[r²SCAN] W2AmKO8 (C2/m): electrons per atom (filled shells, W 5d) = 3.1, band centre from the valence band top (filled shells, W 5d) = -5.61 eV, electrons per atom (filled shells, O 2p) = 4.8, band centre from the valence band top (filled shells, O 2p) = -3.89 eV